Within r2SCAN+rVV10 shifted to the HSE06 gap, 3R-niobium disulphide is found to have a n_⊥c (λ = 589 nm) of 3.05 and a refractive index n_c at 589 nm of 2.42.
orthorhombic BaCa₃Pt (space group Pmn2₁) was studied in r2SCAN+rVV10, where its interband contribution to ε_2 at 3 eV equals 2.9 and its interband contribution to ε_2 at 5 eV equals 3.2.
Within DFT-HSE06, tetragonal PdVO₄ (space group I4₁md) is found to have a computed E_gap of 1.56 eV.
tetragonal KNaSmTaO₅ (space group P4/nmm) was studied in DFT-HSE06 (remark: 4f levels left out), where its computed min. direct gap equals 5.08 eV, its computed band gap with SOC equals 5.08 eV and its computed direct band gap with SOC equals 5.08 eV.